Compound	Space group	Functional	450 nm reflectance [%]	550 nm reflectance [%]	633 nm reflectance [%]	650 nm reflectance [%]
B6 Si1 W12	Im-3	DFT (r2SCAN)	51	53	56	56
Ti6FePd	C2/m	DFT (r2SCAN)	57	57	59	60
Dy3 S7 Sc2	C2/m	DFT (r2SCAN)	23	19	15	14
Ga2 Sr2 Zn3	C2/m	DFT (r2SCAN)	48	49	59	59